When Ag2NiCoF7 in Imma, no. 74 is calculated with r2SCAN+U, the volume is 12.9 Å^3/atom.
When gold-197 Mössbauer spectra of SrAgAuIn in R3m, no. 160 is calculated with r²SCAN, the electric quadrupole splitting at the gold nucleus is 2.66 mm/s, the Vzz(Au) is 25.1 ×10²¹ V/m² and the η of the EFG at Au is 0.00.
When BaPtBi in Imma, no. 74 is calculated with r2SCAN+rVV10, the Vzz(Pt) is -31.1 ×10²¹ V/m² and the η of the EFG at Pt is 0.27.
When osmium-189 Mössbauer spectra of EuOs4Sb12 in Im-3, no. 204 is calculated with r2SCAN+rVV10, the nuclear quadrupole coupling constant of osmium is 9.68 mm/s, the Vzz(Os) is 13.6 ×10²¹ V/m² and the η of the EFG at Os is 0.00.
We ran r2SCAN+U shifted to the HSE06 gap on K2AgUCl8 in P2/m, no. 10 and found that its direct-transition absorption coefficient α(589 nm) is 5.2 per μm.
When HfFe4Zn8 in I4/mmm is calculated with r2SCAN + spin-orbit coupling, the anisotropy constant K is 0.36 MJ/m³ and the MCA energy is 0.10 meV per magnetic atom.
When SiC (6H, P63mc) is measured, the defect level below the conduction band is 0.085 eV (for P, donor, shallower of two levels). We ran HSE06 on P on C's site in 3C-SiC in F-43m (remark: further charges may be stable) and found that its (+1/0) CTL above the VBM is 2.19 eV.
When the O self-interstitial in CaAg2O4 in I41/a, no. 88 (in equilibrium with the phases into which the crystal would decompose) is calculated with r2SCAN with HSE06 band edges, the formation energy E_f of the defect with charge +1 for a Fermi level at the top of the valence band is 1.00 eV.